Simulation summary

Task: estimate the transition-state theory on HSE06-D3(BJ)//r2SCAN+rVV10 result for the reaction O-H* + MoCl5 → O-MoCl4* + HCl at a full inhibitor layer of (3-aminopropyl)triethoxysilane (bound by APTES + H* → SiC7H18NO2* + C2H6O; 1.4 per nm²), less one molecule per cell, on amorphous SiO2 with 4.1 OH per nm² (1.45 nm² cell, gas at 10 Pa) (remark: not checked against measurements; an unconfirmed saddle; one patch of a glass that a learned potential made; the slab has a lower form; with estimated vibrations).
Answer: Arrhenius activation energy of the reaction from the adsorbed state (400 °C) 1.06 eV, log10 of the rate constant of the reaction from the adsorbed state in s⁻¹ (400 °C) 5.2, log10 of the reverse rate constant in s⁻¹ (400 °C) 8.3 and log10 of the reaction probability per collision (400 °C) -1.4

Q: What does transition-state theory on ωB97M-V//r2SCAN+rVV10 give for the reaction N-H* + HfCl4 → N-HfCl3* + HCl at a full inhibitor layer of CF3COOH (bound by CF3COOH + NH2* → C2O2F3* + NH3; 3.4 per nm²) on amorphous Si3N4 with 4.3 NH2 and 4.3 NH per nm² (1.16 nm² cell, gas at 10 Pa) (remark: not checked against measurements; from a constrained structure, not a true saddle; its edge-sharing tetrahedra may be unusually reactive; one patch of a glass that a learned potential made; the slab has a lower form; with estimated vibrations)?
A: The Arrhenius activation energy of the reaction from the adsorbed state (250 °C) is 1.50 eV, the log10 of the rate constant of the reaction from the adsorbed state in s⁻¹ (250 °C) is -1.4, the log10 of the reverse rate constant in s⁻¹ (250 °C) is 10.2 and the log10 of the reaction probability per collision (250 °C) is -8.3.

Q: What does transition-state theory on optB88-vdW//r2SCAN+rVV10 give for the reaction AlMe3 → C3H8Al* + H* (by C-H scission; AlMe3 = trimethylaluminium) at a full inhibitor layer of aniline (bound by aniline → C6H6N* + ½ H2; 1.9 per nm²) on bare Ru(0001) (1.57 nm² cell, gas at 10 Pa) (remark: not checked against measurements; an unconfirmed saddle; other bonds change too; with estimated vibrations)?
A: The Arrhenius activation energy of the reaction from the adsorbed state (250 °C) is 0.62 eV, the log10 of the rate constant of the reaction from the adsorbed state in s⁻¹ (250 °C) is 7.1, the log10 of the reverse rate constant in s⁻¹ (250 °C) is 6.9 and the log10 of the reaction probability per collision (250 °C) is 0.0.

Task: estimate the transition-state theory on r2SCAN+rVV10 result for the reaction O-H* + Mo(NMe2)4 → O-Mo(NMe2)3* + HNMe2 (Mo(NMe2)4 = tetrakis(dimethylamido)molybdenum) at a full inhibitor layer of bis(dimethylamino)dimethylsilane (bound by SiMe2(NMe2)2 + H* → SiC4H12N* + C2H7N; 1.8 per nm²) on amorphous Al2O3 with 7.2 OH per nm² (1.11 nm² cell, gas at 10 Pa) (remark: not checked against measurements; from a constrained structure, not a true saddle; one patch of a glass that a learned potential made; the slab has a lower form; with estimated vibrations).
Answer: Arrhenius activation energy of the reaction from the adsorbed state (250 °C) 0.79 eV, log10 of the prefactor of the reaction from the adsorbed state in s⁻¹ (250 °C) 9.4, log10 of the rate constant of the reaction from the adsorbed state in s⁻¹ (250 °C) 1.8 and log10 of the reaction probability per collision (250 °C) -12.0